## MgMoF6 (space group C2/m, No. 12), ultrathin sheet, 2-layer stack
vdW-DF-C09 results
cleavage energy: 0.41 J/m^2

## Rh2AgZn3(010) surface (space group Cmmm, No. 65), film thickness 19.0 Å
PET-MAD-S 1.6 (machine-learned potential) results
E_surf: 1.65 J/m^2

## ScGeSbTe4 (space group Cm, No. 8), tin substituting for germanium (site 1 of 2), dopant: Sn, 25%
DFT-HSE06 results
remark: doubtful: the cells may differ in a second way, such as a distortion that only some of them made, so their differences needn't come from the stated change
calculated largest energy gap near the Fermi level: 0.644 eV
calculated occupied-unoccupied gap: 0.644 eV

## BaSeS (space group Cmcm), neutral Ba vacancy, 30-atom cell
HSE06+D3(BJ) results
remark: doubtful: the run may have ended in a false, metastable or unconverged electronic or spin state
calculated largest energy gap near the Fermi level: 1.649 eV
calculated occupied-unoccupied gap: 0.000 eV

## WRu3Si2 (space group P4/mmm, No. 123), neutral nitrogen interstitial, cell size N_atoms = 24
rev-vdW-DF2 results
remark: doubtful
density of states within about 0.4 eV of the Fermi energy: 0.408 states/eV per atom

## Y3Rh4In7 (space group P-1, No. 2), neutral antisite yttrium on the rhodium sublattice (9-fold site), vs. pure elements, 28 atoms/cell
r2SCAN+SOC results
remark: doubtful: it includes the strain energy of another functional's geometry
defect formation energy: 1.93 eV

## Sr2La4Sn3O2 (space group I4/mmm)
MACE-MPA-0 (machine-learned potential) results
lowest zone-centre optic mode frequency (negative when imaginary): 41.87 cm-1

## MgCu2SiTe3S (space group Pc, No. 7)
DFT-r2SCAN results
electron effective mass: 0.43 m0

## UCu2P2(11-20) surface (space group P-3m1, No. 164), film thickness 5.8 Å
DFT (LDA) results
density of states within about 0.2 eV of the Fermi energy: 1.328 states/eV per atom
spin polarization ratio near the Fermi energy: 94.47 %
highest spin moment of any atom: 1.980 μB

## ordered Hf0.25Ti0.75MoC2 (space group P2/m, No. 10), neutral carbon vacancy defect (site 3 of 3), vs. pure elements, 32 atoms/cell
r2SCAN+SOC results
remark: doubtful: it includes the strain energy of another functional's geometry
defect formation energy: -0.11 eV

## hafnium germanate (space group I41/amd, No. 141)
DFT-r2SCAN results
enthalpy of formation: -2.81 eV atom⁻¹

## Rb2Na2ThO4 (space group C2/m), neutral H interstitial, 27-atom cell
AM05 results
calculated largest energy gap near the Fermi level: 1.817 eV
calculated occupied-unoccupied gap: 0.000 eV